Simulation summary

| Compound | System | Method | Remark | log10[uptake rate on W(110) / uptake rate on SiO2] at 150 °C |
|---|---|---|---|---|
| pristine W(110) compared to a-SiO2 with a surface OH density of 4.1 per nm² | initial uptake of (tert-butylimido)tris(dimethylamido)tantalum after the inhibitor aniline (100 Pa; a layer with a one-molecule gap in each cell wherever it stays), p_precursor = 10 Pa | transition-state theory on optB88-vdW//r2SCAN+rVV10 (no better than guessing on published processes) | r2SCAN+rVV10 missed its lab check on sticking probabilities; first steps on ideal surfaces, not a film's selectivity; one patch of a glass that a learned potential made; the slab has a lower form; this approach missed its lab check on selectivity; uptake on W(110) may be too high | 0.0 |